Simulation summary

AgScTe2 [P-3m1, no. 164] | r2SCAN+rVV10 | specific heat at constant volume at 298 K 0.238 J/(g K)
AgAlSiS4 [I-4, no. 82] | r2SCAN | specific heat at constant volume at 298 K 0.509 J/(g K)
pucherite (BiVO4) | r2SCAN | specific heat at constant volume at 298 K 0.354 J/(g K)
Y2Mo4O15 [P21/c] | r2SCAN | specific heat at constant volume at 298 K 0.484 J/(g K)